Formula  Case  Functional  Remark  Result
AlH3Br adsorbed on Al-terminated D023-ZrAl3(110)  -  rev-vdW-DF2  some starts fell apart, so it may be short-lived  net Bader charge on the adsorbate -1.80 e; work function change on adsorption (one adsorbate per 1.47 nm²) 0.26 eV; highest harmonic wavenumber of the adsorbate 1286 cm-1
AlCl3I on η2-CuAl(001), Al/Cu termination, axes chosen so that b < c < a  -  rev-vdW-DF2  some starts fell apart, so it may be short-lived  net Bader charge on the adsorbate -1.25 e; work function change on adsorption (one adsorbate per 1.23 nm²) 0.45 eV; highest harmonic wavenumber of the adsorbate 340 cm-1
NF3 adsorbed on bare rutile SnO2(110)  coverage 0.78 per nm², intact  r²SCAN+rVV10  at best metastable, as a reacted form is lower in r2SCAN+rVV10  net Bader charge on the adsorbate 0.04 e; vacuum level shift on adsorption -0.29 eV
SiCl2SiCl3 adsorbed on Si-terminated IrSi(011) (axes b < a < c) precovered with 10.2 P per nm²  periodic surface cell of 1.57 square nanometres  rev-vdW-DF2  the surface itself rearranges; an adsorbed state may be short-lived  net Bader charge on the adsorbate 0.30 e; work function change on adsorption 0.26 eV; highest harmonic wavenumber of the adsorbate 577 cm-1
N2H4 adsorbed on Mo(321) with a precoverage of 1.2 C6H6 nm⁻²  periodic surface cell of 1.67 square nanometres  rev-vdW-DF2  -  net Bader charge on the adsorbate 0.01 e; work function change on adsorption -0.59 eV; highest harmonic wavenumber of the adsorbate 3392 cm-1
adsorbed HCHO on chd-precovered (1.9 nm⁻²) Ru(0001)  1.59 nm² cell, chd: 1,3-cyclohexadiene  rev-vdW-DF2  -  net Bader charge on the adsorbate -0.68 e; work function change on adsorption 0.18 eV; highest harmonic wavenumber of the adsorbate 2924 cm-1
(CH3)2NNH2 adsorbed on Rh(111) with a precoverage of 9.9 CO nm⁻²  periodic surface cell of 1.01 square nanometres  rev-vdW-DF2  -  net Bader charge on the adsorbate 0.49 e; work function change on adsorption -0.95 eV; highest harmonic wavenumber of the adsorbate 3276 cm-1
SiH3CH3* on Si-terminated tetragonal MoSi2(112) with Cl* preadsorbed at 8.1 nm⁻²  periodic surface cell of 1.24 square nanometres  rev-vdW-DF2  the surface itself rearranges; the layer has a lower arrangement that the search missed; may include a further rebuilding of the surface  net Bader charge on the adsorbate 0.02 e; work function change on adsorption -0.14 eV; highest harmonic wavenumber of the adsorbate 3025 cm-1